Calculated properties

Co2PtNi4 (Imm2), (100) surface, 5.1 Å film; MACE-MPA-0 (machine-learned potential); surface energy per unit area 2.3 J/m²
Ta5Mo (Cmmm), (010) facet, 6.9 Å film; PBEsol; surface energy per unit area 2.7 J/m²
IrCo (P-6m2), (11-20) facet, 6.6 Å film; HSE06 (remark: doubtful: it includes the strain energy of another functional's geometry); surface energy per unit area 2.0 J/m²
Ga2AlP3 (C2), (100) facet, 5.8 Å film; PBEsol; surface energy per unit area 1.0 J/m²
RuIrO4 (Cmmm), (010) facet, 12.6 Å film; LDA (remark: doubtful: it includes the strain energy of another functional's geometry); surface energy per unit area 1.8 J/m²
Ta5Pt (Cmmm), (010) surface, 13.5 Å film; HSE06 (remark: doubtful: it includes the strain energy of another functional's geometry); surface energy per unit area 3.2 J/m²
Y3PdCu2 (P4/mmm), (110) facet, 7.3 Å film; rVV10 (remark: doubtful: it includes the strain energy of another functional's geometry); surface energy per unit area 1.2 J/m²
ScCo2 (P63/mmc), (10-10) facet, 8.2 Å film; SevenNet-l3i5 (machine-learned potential); surface energy per unit area 1.5 J/m²
ZrCo4P2 (P42/mnm), (001) facet, 5.2 Å film; PET-OMat-S (machine-learned potential); surface energy per unit area 2.2 J/m²
Pb5S3Te2 (R-3m), (010) facet, 6.5 Å film; MACE-MPA-0 (machine-learned potential); surface energy per unit area 0.4 J/m²
CaSc4Pd5 (P4/mmm), (110) facet, 4.7 Å film; LDA (remark: doubtful: it includes the strain energy of another functional's geometry); surface energy per unit area 1.4 J/m²
AuSn5Sb4 (I4/mmm), (100) facet, 6.4 Å film; HISS (remark: doubtful: it includes the strain energy of another functional's geometry); surface energy per unit area 0.5 J/m²
ScCuIn (P-62m), (10-10) surface, 6.3 Å film; HSE06 (remark: doubtful: it includes the strain energy of another functional's geometry); surface energy per unit area 1.5 J/m²
RuAl6Si2 (P-62m), (10-10) surface, 5.8 Å film; MS1 (remark: doubtful: it includes the strain energy of another functional's geometry); surface energy per unit area 0.9 J/m²
LiHTe (Pmc21), (110) facet, 3.7 Å film; PBEsol; surface energy per unit area 0.2 J/m²
V3Mo (Cmcm), (010) surface, 16.8 Å film; PET-OMAD-S (machine-learned potential); surface energy per unit area 2.7 J/m²